Computed values

With transition-state theory on r²SCAN+rVV10, we obtain for the reaction O-H* + MoOCl4 → O-MoOCl3* + HCl at a full inhibitor layer of bis(dimethylamino)dimethylsilane (bound by SiMe2(NMe2)2 + H* → SiC4H12N* + C2H7N; 1.8 per nm²) on amorphous Al2O3 film surface with an areal OH density of 7.2/nm² (10 Pa gas pressure, 1.11 nm² cell) (remark: not checked against measurements; from a constrained structure, not a true saddle; one patch of a glass that a learned potential made; the products lie above the transition state; the slab has a lower form; with estimated vibrations) a log10 of the net rate per site in s⁻¹, ignoring competing reactions (250 °C) of 4.1, a log10 of the net rate per site in s⁻¹, ignoring competing reactions (400 °C) of 4.0 and a log10 of the net rate per site in s⁻¹, ignoring competing reactions (550 °C) of 3.7. With transition-state theory on rev-vdW-DF2//r²SCAN+rVV10, we obtain for the reaction N-H* + Hf(NO3)4 → N-Hf(NO3)3* + HNO3 at a full inhibitor layer of acetic acid (bound by AcOH + NH2* → C2H3O2* + NH3; 4.3 per nm²), less one molecule per cell, on amorphous Si3N4 surface with 4.3 NH2 nm⁻² and 4.3 NH nm⁻² (10 Pa gas pressure, 1.16 nm² cell) (remark: not checked against measurements; its edge-sharing tetrahedra may be unusually reactive; one patch of a glass that a learned potential made; the slab has a lower form; with estimated vibrations) a log10 of the net rate per site in s⁻¹, ignoring competing reactions (150 °C) of -5.8, a log10 of the net rate per site in s⁻¹, ignoring competing reactions (250 °C) of -5.4 and a log10 of the net rate per site in s⁻¹, ignoring competing reactions (350 °C) of -5.0. Calculations on the reaction O-H* + MoO2Br2 → O-MoO2Br* + HBr on methyl-terminated amorphous SiO2 with residual OH (2.8 Si-CH3 and 1.4 OH per nm²), a model of SiOCH (10 Pa gas pressure, 1.45 nm² cell) with transition-state theory on ωB97M-V//r²SCAN+rVV10 (remark: r2SCAN+rVV10 missed its lab check on sticking probabilities; one patch of a glass that a learned potential made; the slab may have a lower form) yield a log10 of the net rate per site in s⁻¹, ignoring competing reactions (150 °C) of -3.7, a log10 of the net rate per site in s⁻¹, ignoring competing reactions (250 °C) of -3.2, a log10 of the net rate per site in s⁻¹, ignoring competing reactions (350 °C) of -2.9 and a log10 of the net rate per site in s⁻¹, ignoring competing reactions (450 °C) of -2.7. With transition-state theory on r²SCAN+rVV10, we obtain for the reaction [C5H7O2]* + Ru(EtCp)2 → EtCp* + [C5H7O2]Ru(EtCp)* (Ru(EtCp)2 = bis(ethylcyclopentadienyl)ruthenium) at a full inhibitor layer of acetylacetone (enol) (bound by Hacac → C5H7O2* + ½ H2; 3.3 per nm²), less one molecule per cell, on clean Mo(110) surface (10 Pa gas pressure, 1.54 nm² cell) (remark: not checked against measurements; from a constrained structure, not a true saddle; the final products' energy is unknown; the reference layer relaxed to a lower form; with estimated vibrations) a log10 of the net rate per site in s⁻¹, ignoring competing reactions (150 °C) of -49.5, a log10 of the net rate per site in s⁻¹, ignoring competing reactions (250 °C) of -40.3 and a log10 of the net rate per site in s⁻¹, ignoring competing reactions (350 °C) of -34.1. With transition-state theory on HSE06-D3(BJ)//r²SCAN+rVV10, we obtain for the reaction O-[C4H12NSi]* + HfCp(OMe)3 → O-Hf(C5H5)(OMe)2* + [C4H12NSi]OMe (HfCp(OMe)3 = (cyclopentadienyl)trimethoxohafnium) at a full inhibitor layer of bis(dimethylamino)dimethylsilane (bound by SiMe2(NMe2)2 + H* → SiC4H12N* + C2H7N; 1.7 per nm²), less one molecule per cell, on amorphous HfO2 with 6.7 OH per nm² (1.19 nm² cell, gas at 10 Pa) (remark: not checked against measurements; one patch of a glass that a learned potential made; with estimated vibrations) a log10 of the net rate per site in s⁻¹, ignoring competing reactions (150 °C) of -11.8, a log10 of the net rate per site in s⁻¹, ignoring competing reactions (250 °C) of -8.2 and a log10 of the net rate per site in s⁻¹, ignoring competing reactions (350 °C) of -8.0. Calculations on the reaction [C5H7O2]* + HfCl4 → Cl* + [C5H7O2]HfCl3* at a full inhibitor layer of acetylacetone (enol) (bound by Hacac → C5H7O2* + ½ H2; 3.4 per nm²) on clean (100) surface of TiN (10 Pa gas pressure, 1.78 nm² cell) with transition-state theory on optB88-vdW//r²SCAN+rVV10 (remark: not checked against measurements; an unconfirmed saddle; other bonds change too; the product can fall back, so it assumes a further step that takes 1 s; with estimated vibrations) yield a log10 of the net rate per site in s⁻¹, ignoring competing reactions (150 °C) of -14.0, a log10 of the net rate per site in s⁻¹, ignoring competing reactions (250 °C) of -13.9 and a log10 of the net rate per site in s⁻¹, ignoring competing reactions (350 °C) of -13.7. Calculations on the reaction O-H* + Ru(EtCp)2 → O-Ru(EtCp)* + EtCpH (Ru(EtCp)2 = bis(ethylcyclopentadienyl)ruthenium) at a full inhibitor layer of bis(dimethylamino)dimethylsilane (bound by SiMe2(NMe2)2 + H* → SiC4H12N* + C2H7N; 2.0 per nm²), less one molecule per cell, on amorphous TiO2 film surface with an areal OH density of 4.1/nm² (10 Pa gas pressure, 1.46 nm² cell) with transition-state theory on r²SCAN+rVV10 (remark: not checked against measurements; from a constrained structure, not a true saddle; one patch of a glass that a learned potential made; with estimated vibrations) yield a log10 of the net rate per site in s⁻¹, ignoring competing reactions (150 °C) of -13.8, a log10 of the net rate per site in s⁻¹, ignoring competing reactions (250 °C) of -10.5 and a log10 of the net rate per site in s⁻¹, ignoring competing reactions (350 °C) of -8.3. With transition-state theory on r²SCAN+rVV10, we obtain for the reaction RuCpEt(CO)2 → Ru(C5H5)Et(CO)* + CO* (RuCpEt(CO)2 = dicarbonyl(cyclopentadienyl)(ethyl)ruthenium) at a full inhibitor layer of aniline (bound by aniline → C6H6N* + ½ H2; 1.9 per nm²), less one molecule per cell, on clean Ru(0001) surface (10 Pa gas pressure, 1.57 nm² cell) (remark: not checked against measurements; with estimated vibrations) a log10 of the net rate per site in s⁻¹, ignoring competing reactions (150 °C) of 4.2, a log10 of the net rate per site in s⁻¹, ignoring competing reactions (250 °C) of 4.0 and a log10 of the net rate per site in s⁻¹, ignoring competing reactions (350 °C) of 3.8. Calculations on the reaction WF6 → WF5* + F* (with one of the surface's OH pulled off it and onto the W in the product's settled form, so that the unit has no bond to the surface) on Cu2O(100) with 5.6 bridging OH/nm² (model of native copper oxide) (10 Pa gas pressure, 1.43 nm² cell) with transition-state theory on rev-vdW-DF2//r²SCAN+rVV10 (remark: this method missed its lab check on sticking probabilities; a lower path may exist; a product has no bond to the surface, and might desorb; the product can fall back, so it assumes a further step that takes 1 s; with estimated vibrations) yield a log10 of the net rate per site in s⁻¹, ignoring competing reactions (150 °C) of -6.8, a log10 of the net rate per site in s⁻¹, ignoring competing reactions (250 °C) of -8.1, a log10 of the net rate per site in s⁻¹, ignoring competing reactions (350 °C) of -8.9 and a log10 of the net rate per site in s⁻¹, ignoring competing reactions (450 °C) of -9.5. With transition-state theory on optB88-vdW//r²SCAN+rVV10, we obtain for the reaction HfCl4 → HfCl3* + Cl* at a full inhibitor layer of methanethiol (bound by MeSH → CH3S* + ½ H2; 8.1 per nm²) on bare W(110) (1.48 nm² cell, gas at 10 Pa) (remark: not checked against measurements; a product has no bond to the surface, and might desorb; other bonds change too; the inhibitors move aside, over an unknown barrier; the product can fall back, so it assumes a further step that takes 1 s; with estimated vibrations) a log10 of the net rate per site in s⁻¹, ignoring competing reactions (150 °C) of -5.2, a log10 of the net rate per site in s⁻¹, ignoring competing reactions (250 °C) of -6.9 and a log10 of the net rate per site in s⁻¹, ignoring competing reactions (350 °C) of -8.0. Calculations on the reaction [C6H6N]* + SiH2I2 → I* + [C6H6N]SiH2I at a full inhibitor layer of aniline (bound by aniline → C6H6N* + ½ H2; 5.4 per nm²), less one molecule per cell, on clean Cu(111) surface (10 Pa gas pressure, 1.48 nm² cell) with transition-state theory on optB88-vdW//r²SCAN+rVV10 (remark: not checked against measurements; from a constrained structure, not a true saddle; the top may be a constrained point on the way into the layer; with estimated vibrations) yield a log10 of the net rate per site in s⁻¹, ignoring competing reactions (250 °C) of -6.7, a log10 of the net rate per site in s⁻¹, ignoring competing reactions (400 °C) of -5.0 and a log10 of the net rate per site in s⁻¹, ignoring competing reactions (550 °C) of -3.8. Calculations on the reaction Si2H6 → SiH2(SiH3)* + H* (opening one of the surface's Si-Ge bonds) on Si0.5Ge0.5(100)-(2×1):H (1 H per dimer atom) (10 Pa gas pressure, 1.22 nm² cell) with transition-state theory on HSE06-D3(BJ)//r²SCAN+rVV10 (remark: r2SCAN+rVV10 missed its lab check on sticking probabilities; one random arrangement of the alloy; with estimated vibrations) yield a log10 of the net rate per site in s⁻¹, ignoring competing reactions (150 °C) of -17.5, a log10 of the net rate per site in s⁻¹, ignoring competing reactions (250 °C) of -13.9, a log10 of the net rate per site in s⁻¹, ignoring competing reactions (350 °C) of -11.4 and a log10 of the net rate per site in s⁻¹, ignoring competing reactions (450 °C) of -9.6. With transition-state theory on rev-vdW-DF2//r²SCAN+rVV10, we obtain for the reaction O-H* + MoCl5 → O-MoCl4* + HCl at a full inhibitor layer of acetylacetone (enol) (bound by Hacac + OH* → C5H7O2* + H2O; 3.0 per nm²), less one molecule per cell, on hydroxylated monoclinic ZrO2(-111), with 4.5 bridging OH per nm² (1.33 nm² cell, gas at 10 Pa) (remark: not checked against measurements; from a constrained structure, not a true saddle; the reference layer relaxed to a lower form; the top may be a constrained point on the way into the layer; with estimated vibrations) a log10 of the net rate per site in s⁻¹, ignoring competing reactions (250 °C) of -1.8, a log10 of the net rate per site in s⁻¹, ignoring competing reactions (400 °C) of -1.8 and a log10 of the net rate per site in s⁻¹, ignoring competing reactions (550 °C) of -1.7. Calculations on the reaction Si-H* + MoO2Cl2 → Si-(MoO2Cl2·H)* on H-terminated 4H-SiC(0001) (one H per surface Si atom) (10 Pa gas pressure, 0.98 nm² cell) with transition-state theory on HSE06-D3(BJ)//r²SCAN+rVV10 (remark: r2SCAN+rVV10 missed its lab check on sticking probabilities; on the hexagonally stacked one of this polytype's two terraces; the product can fall back, so it assumes a further step that takes 1 s) yield a log10 of the net rate per site in s⁻¹, ignoring competing reactions (150 °C) of -7.9, a log10 of the net rate per site in s⁻¹, ignoring competing reactions (250 °C) of -6.5, a log10 of the net rate per site in s⁻¹, ignoring competing reactions (350 °C) of -5.8 and a log10 of the net rate per site in s⁻¹, ignoring competing reactions (450 °C) of -6.6. Calculations on the reaction HfCl4 → HfCl4* (between the inhibitors) at a full inhibitor layer of (dimethylamino)trimethylsilane (bound by SiMe3(NMe2) + H* → SiC3H9* + C2H7N; 3.4 per nm²), less one molecule per cell, on amorphous InGaZnO4 film surface with an areal OH density of 6.9/nm² (10 Pa gas pressure, 1.16 nm² cell) with transition-state theory on optB88-vdW//r²SCAN+rVV10 (remark: not checked against measurements; from a constrained structure, not a true saddle; one patch of a glass that a learned potential made; the slab has a lower form; the top may be a constrained point on the way into the layer; with estimated vibrations) yield a log10 of the net rate per site in s⁻¹, ignoring competing reactions (150 °C) of 1.8, a log10 of the net rate per site in s⁻¹, ignoring competing reactions (250 °C) of 1.3 and a log10 of the net rate per site in s⁻¹, ignoring competing reactions (350 °C) of 1.0.